Within DFT (LDA), CoPdGe4 (#166) ((0001)-plane biaxial strain: -3%) is found to have a N(E) within ~0.2 eV of E_F of 0.358 states/eV per atom.
AlIn3Te4 (#221) was studied in DFT-HSE06, where its ΔH_f equals -0.28 eV/atom.